Calculations on the reaction Ru(tmm)(CO)3 → C7H5O3Ru* + H* (by C-H scission; Ru(tmm)(CO)3 = tricarbonyl(trimethylenemethane)ruthenium) at a full inhibitor layer of acetic acid (bound by AcOH → C2H3O* + O* + ½ H2; 3.9 per nm²), less one molecule per cell, on bare Mo(110) (1.54 nm² cell, gas at 10 Pa) with transition-state theory on optB88-vdW//r2SCAN+rVV10 (remark: not checked against measurements; no path to this product was searched; with estimated vibrations) yield a log10 of the backward rate constant (s⁻¹) at 250 °C of 4.4.

With transition-state theory on optB88-vdW//r2SCAN+rVV10, we obtain for the reaction Ru(C6H6)(chd) → C12H13Ru* + H* (by C-H scission; Ru(C6H6)(chd) = (benzene)(1,3-cyclohexadiene)ruthenium) at a full inhibitor layer of aniline (bound by aniline → C6H6N* + ½ H2; 5.4 per nm²), less one molecule per cell, on clean (111) surface of copper (cell footprint 1.48 nm², gas pressure set to 10 Pa) (remark: not checked against measurements; a higher saddle may lie on the way; a surface atom is drawn up, over an unknown barrier; an unconfirmed saddle; with estimated vibrations) a log10 of the backward rate constant (s⁻¹) at 250 °C of 8.9.

With transition-state theory on r2SCAN+rVV10, we obtain for the reaction MoCl3(μ-O)* + H2 → MoHCl2(μ-O)* + HCl on Si(100)-(2×1), with one H on each dimer atom, carrying the product of MoOCl4 → MoOCl3* + Cl* (opening one of the surface's Si-Si bonds) (cell footprint 1.18 nm², gas pressure set to 10 Pa) (remark: not checked against measurements; a lower path may exist; other bonds change too; the precursor's own reaction is doubtful) a log10 of the backward rate constant (s⁻¹) at 250 °C of 9.3.

Calculations on the reaction Si-H* + Mo(PhEt)2 → Si-Mo(PhEt)(PhEt·H)* (Mo(PhEt)2 = bis(ethylbenzene)molybdenum) on α-cristobalite SiO2(101) with 4.9 Si-H per nm² (1.63 nm² cell, gas at 10 Pa) with transition-state theory on HSE06-D3(BJ)//r2SCAN+rVV10 (remark: r2SCAN+rVV10 missed its lab check on sticking probabilities; a lower path may exist; the path runs on past a lower product; the saddle may be that of another motion; with estimated vibrations) yield a log10 of the backward rate constant (s⁻¹) at 250 °C of 7.6.

Calculations on the reaction N-H* + MoCl5 → N-MoCl4* + HCl at a full inhibitor layer of phenol (bound by phenol → C6H5O* + H*; 1.7 per nm²), less one molecule per cell, on amorphous Si3N4 surface with 4.3 NH2 nm⁻² and 4.3 NH nm⁻² (cell footprint 1.16 nm², gas pressure set to 10 Pa) with transition-state theory on rev-vdW-DF2//r2SCAN+rVV10 (remark: not checked against measurements; its edge-sharing tetrahedra may be unusually reactive; one patch of a glass that a learned potential made; the slab has a lower form; with estimated vibrations) yield a log10 of the backward rate constant (s⁻¹) at 400 °C of 9.7 and a log10 γ (γ = reaction probability per collision) at 400 °C of -1.0.

With transition-state theory on rev-vdW-DF2//r2SCAN+rVV10, we obtain for the reaction Mn(EtCp)2 → C14H17Mn* + H* (by C-H scission; Mn(EtCp)2 = bis(ethylcyclopentadienyl)manganese) on bare Ru(0001) (1.01 nm² cell, gas at 10 Pa) (remark: this method missed its lab check on sticking probabilities; crowded by its periodic images; other bonds change too) a log10 of the backward rate constant (s⁻¹) at 250 °C of 4.4.

With transition-state theory on optB88-vdW//r2SCAN+rVV10, we obtain for the reaction Co(C5H5)* + H2 → CoH* + CpH on Cu2O(100) with 5.6 bridging OH per nm² (a model of copper's native oxide), carrying the product of O-H* + CoCp2 → O-Co(C5H5)* + CpH (1.43 nm² cell, gas at 10 Pa) (remark: not checked against measurements; a spin crossing wasn't calculated; the precursor's own reaction is doubtful) a log10 of the backward rate constant (s⁻¹) at 250 °C of 8.6 and a log10 γ (γ = reaction probability per collision) at 250 °C of -14.8.

Calculations on the reaction [C8H17S]* + MoO2Cl2 → Cl* + [C8H17S]MoO2Cl* at a full inhibitor layer of 1-octanethiol (bound by OctSH → C8H17S* + ½ H2; 5.6 per nm²), less one molecule per cell, on bare TiN(100) (1.78 nm² cell, gas at 10 Pa) with transition-state theory on rev-vdW-DF2//r2SCAN+rVV10 (remark: not checked against measurements; from a constrained structure, not a true saddle; in the adsorbed product the ligand only bridges to the surface; other bonds change too; the reference layer relaxed to a lower form; the top may be a constrained point on the way into the layer; the top of the way in, as none of the reaction's own was located; with estimated vibrations) yield a log10 of the backward rate constant (s⁻¹) at 400 °C of -3.1.

Calculations on the reaction Ru(acac)3 → Ru(acac)2* + acac* (Ru(acac)3 = tris(acetylacetonato)ruthenium) on clean (0001) surface of cobalt (cell footprint 1.47 nm², gas pressure set to 10 Pa) with transition-state theory on optB88-vdW//r2SCAN+rVV10 (remark: r2SCAN+rVV10 missed its lab check on sticking probabilities; from a constrained structure, not a true saddle; with estimated vibrations) yield a log10 of the backward rate constant (s⁻¹) at 250 °C of 4.0.

Calculations on the reaction O-H* + Si3H8 → O-SiH2(SiH3)* + SiH4 on amorphous Al2O3 with 7.2 OH per 100 Å² of surface (cell footprint 1.11 nm², gas pressure set to 10 Pa) with transition-state theory on HSE06-D3(BJ)//r2SCAN+rVV10 (remark: r2SCAN+rVV10 missed its lab check on sticking probabilities; one patch of a glass that a learned potential made; other bonds change too; the slab has a lower form; with estimated vibrations) yield a log10 of the backward rate constant (s⁻¹) at 250 °C of -4.5 and a log10 γ (γ = reaction probability per collision) at 250 °C of -6.4.

With transition-state theory on optB88-vdW//r2SCAN+rVV10, we obtain for the reaction C3H7O* + H2 → iPrOH + H* at a full inhibitor layer of isopropanol (bound by iPrOH → C3H7O* + ½ H2; 4.0 per nm²) on clean (110) surface of tungsten (cell footprint 1.48 nm², gas pressure set to 10 Pa) (remark: r2SCAN+rVV10 missed its lab check on layers' densities and losses; a barrierless path may exist; a higher saddle may lie on the way) a log10 of the backward rate constant (s⁻¹) at 250 °C of 12.4 and a log10 γ (γ = reaction probability per collision) at 250 °C of -7.5.

Calculations on the reaction C6H6O3P* + H* → C6H6 + HO3P* at a full inhibitor layer of phenylphosphonic acid (bound by PhPO3H2 + OH* → PC6H5O3* + H* + H2O; 3.3 per nm²) on amorphous HfO2 with 6.7 OH per 100 Å² of surface (in-plane cell area 1.19 nm²) with transition-state theory on rev-vdW-DF2//r2SCAN+rVV10 (remark: r2SCAN+rVV10 missed its lab check on layers' densities and losses; one patch of a glass that a learned potential made; other bonds change too) yield a log10 of the backward rate constant (s⁻¹) at 250 °C of 8.0, an Arrhenius desorption energy E_des of the gaseous product, T = 250 °C of 0.34 eV and a log10 k_des (k_des in s⁻¹) for the gaseous product at 250 °C of 12.3.

With transition-state theory on rev-vdW-DF2//r2SCAN+rVV10, we obtain for the reaction MoCl5 → MoCl3* + Cl* + Cl* (in which further bonds part too) on bare tetragonal W2N(001), of the β-Mo2N type (1.46 nm² cell, gas at 10 Pa) (remark: this method missed its lab check on sticking probabilities; its electronic state is in doubt; other bonds change too; the slab has a lower form) a log10 of the backward rate constant (s⁻¹) at 250 °C of 5.6.

Calculations on the reaction [C2H5O]* + HfCl4 → Cl* + [C2H5O]HfCl3 at a full inhibitor layer of ethanol (bound by EtOH + OH* → C2H5O* + H2O; 3.4 per nm²) on amorphous MoO3 with 4.1 OH per nm² (a model of molybdenum's native oxide) (1.46 nm² cell, gas at 10 Pa) with transition-state theory on ωB97M-V//r2SCAN+rVV10 (remark: not checked against measurements; from a constrained structure, not a true saddle; one patch of a glass that a learned potential made; with estimated vibrations) yield a log10 of the backward rate constant (s⁻¹) at 250 °C of 9.4 and a log10 γ (γ = reaction probability per collision) at 250 °C of -0.1.

With transition-state theory on rev-vdW-DF2//r2SCAN+rVV10, we obtain for the reaction Mo(CO)2(NO)* + H2 → Mo(CO)(NO)(H2)* + CO on amorphous WO3 with 4.1 OH per nm² (a model of tungsten's native oxide), carrying the product of O-H* + Mo(MeCp)(CO)2(NO) → O-Mo(CO)2(NO)* + MeCpH (1.46 nm² cell, gas at 10 Pa) (remark: not checked against measurements; an approximate top, which may be no true saddle; one patch of a glass that a learned potential made; the precursor's own reaction is doubtful) a log10 of the backward rate constant (s⁻¹) at 250 °C of 13.0 and a log10 γ (γ = reaction probability per collision) at 250 °C of -12.4.

Calculations on the reaction MoF6 → MoF5* + F* on hydroxylated wurtzite ZnO(0001), with 5.6 bridging OH per nm² (1.08 nm² cell, gas at 10 Pa) with transition-state theory on optB88-vdW//r2SCAN+rVV10 (remark: r2SCAN+rVV10 missed its lab check on sticking probabilities; other bonds change too; the polar slab has an unscreened field) yield a log10 of the backward rate constant (s⁻¹) at 250 °C of 8.3.